DFT results

1. KAuO$_{2}$ (space group #63): PBEsol computed smallest direct gap 1.983 eV
2. Mn$_{2}$Ag$_{2}$AlS$_{6}$ (space group #12), (010) facet, 15.2 Å thick film: PBEsol density of states within about 0.2 eV of the Fermi level 0.419 states/eV per atom, spin polarisation near the Fermi level -35.47 %, largest spin moment on one atom 2.994 μB
3. MgZnGe$_{3}$O$_{8}$ (space group #8), neutral germanium vacancy ($\mathrm{V_{Ge}}$) (site 1 of 2), 26 atoms/cell: PBE0 computed widest gap near the Fermi level 2.622 eV, computed gap between filled and empty levels 2.099 eV, net spin moment of the cell 4 μB, largest spin moment on one atom 0.666 μB
4. In$_{2}$Te (space group #12), (001) facet, 12.6 Å thick film: HSE06 (remark: doubtful: it includes the strain energy of another functional's geometry) surface energy 0.05 J/m2
5. CsFeCl$_{4}$ (space group #62), neutral chlorine self-interstitial ($\mathrm{Cl_{i}}$), 24 atoms/cell: DD-r2SCANH net spin moment of the cell 19 μB, largest spin moment on one atom 4.186 μB
6. CsRu$_{2}$P$_{2}$ (space group #139): r2SCAN elastic constant C33 59.49 GPa, elastic constant C44 20.56 GPa, Poisson's ratio (Hill average) 0.253, longitudinal speed of sound in a polycrystal 4.256 km/s, transverse speed of sound in a polycrystal 2.447 km/s, elastic Debye temperature 284.8 K
7. Y$_{3}$Ag$_{8}$ (space group #12), (110) facet, 7.6 Å thick film: HISS (remark: doubtful: it includes the strain energy of another functional's geometry) surface energy 0.92 J/m2
8. RhCoZnAl (space group #216), (110) facet, 6.2 Å thick film: HSE12s (remark: doubtful: it includes the strain energy of another functional's geometry) surface energy 0.30 J/m2
9. Ca$_{3}$ZnO$_{4}$ (space group #31): PBEsol+D3 computed widest gap near the Fermi level 2.553 eV, computed gap between filled and empty levels 2.553 eV
10. Sn$_{2}$Ge$_{3}$Te$_{5}$ (space group #160): LDA bulk modulus 43 GPa
11. CaTi$_{2}$O$_{4}$ (space group #63), copper-on-calcium substitution ($\mathrm{Cu_{Ca}}$), 1-in-6 replacement: PBEsol substitution energy 4.49 eV
12. AuSnInSe$_{3}$ (space group #63): PET-OMat-S (machine-learned potential) bulk modulus 35 GPa
13. TiIrPdCu (space group #216): r2SCAN density of states within about 0.4 eV of the Fermi level 0.359 states/eV per atom
14. Ti$_{4}$InN$_{2}$S (space group #187): HSE06 density of states within about 0.4 eV of the Fermi level 0.394 states/eV per atom
15. NaCl-type NpTe: OFR2 (remark: doubtful: it includes the strain energy of another functional's geometry) energy of formation -0.56 eV/atom
16. MgCd$_{5}$S$_{2}$Se$_{4}$ (space group #8): HSE06 computed band gap 1.88 eV
17. YNbSi (space group #139), (100) facet, 7.9 Å thick film: LDA work function 3.73 eV
18. InBiS$_{2}$ (space group #12), (010) facet, 7.4 Å thick film: SevenNet-l3i5 (machine-learned potential) surface energy 0.18 J/m2
19. BeZn$_{3}$Se$_{4}$ (space group #215): PET-MAD-S 1.6 (machine-learned potential) longitudinal speed of sound in a polycrystal 4.660 km/s, transverse speed of sound in a polycrystal 2.628 km/s, elastic Debye temperature 314.4 K
20. IrCu2 (space group P-3m1), Ag substituting for Cu, 1 in 18: PBEsol density of states within about 0.4 eV of the Fermi level 0.672 states/eV per atom
21. Rh (space group #225): r2SCAN density of states within about 0.4 eV of the Fermi level 1.371 states/eV per atom
22. NbW$_{2}$MoTe$_{8}$ (space group #25), antimony-on-tellurium substitution ($\mathrm{Sb_{Te}}$) (next to 1 Nb and 2 W), 1-in-16 replacement: LDA substitution energy 1.05 eV
23. Sr$_{4}$ZnHg$_{3}$O$_{8}$ (space group #166): PBEsol mean electron mass 0.58 m_e
24. CrB-type YGe, (110) facet, 15.8 Å thick film: HSE12s+SOC (remark: doubtful: it includes the strain energy of another functional's geometry) surface energy 1.62 J/m2
25. LuH$_{2}$O$_{2}$Cl (space group #11), (010) facet, 6.9 Å thick film: r2SCAN+D3(BJ)+SOC ionization energy 7.52 eV
26. In$_{2}$Ga$_{2}$Al$_{3}$As$_{7}$ (space group #8), neutral arsenic vacancy ($\mathrm{V_{As}}$) (site 2 of 7), 56 atoms/cell: r2SCAN (remark: doubtful: the moment doesn't fit the electron count, so bands are partly filled on this k-mesh) computed gap between filled and empty levels 0.000 eV
27. Pd2AuSe3 (space group P-3m1), neutral Pd interstitial, 36-atom cell: optB88-vdW density of states within about 0.4 eV of the Fermi level 0.365 states/eV per atom
28. Ta$_{3}$Nb$_{4}$Rh (space group #123): optB88-vdW computed band gap 0.00 eV
29. Sr$_{2}$GdO$_{4}$ (space group #55), (010) facet, 5.0 Å thick film: PBEsol surface energy 0.98 J/m2
30. Zn$_{4}$Se$_{3}$Te (space group #38): r2SCAN lattice constant a 4.092 Å, lattice constant b 8.179 Å, lattice constant c 11.55 Å
31. ZrTiSi$_{4}$ (space group #2), (010) facet, 15.1 Å thick film: rev-vdW-DF2 density of states within about 0.2 eV of the Fermi level 0.389 states/eV per atom
32. arsenopyrite-type RhP2 (space group P21/c), (100) surface, 15.8 Å film: r2SCAN surface energy 1.18 J/m2